HSE06 hybrid DFT gives the AgPt8(0001) surface (P-31m, #162) (d_slab = 20.4 Å) (remark: doubtful: it includes the strain energy of another functional's geometry) a specific surface energy of 1.5 J m⁻².

PET-OMat-S (machine-learned potential) gives the (101) surface of Mg4AgGa5 (P4/mmm) (8.9 Å film) a specific surface energy of 0.6 J m⁻².